Computed values

- Ag2AuCu5 [Amm2]: PBEsol cell volume per atom 13 A^3/atom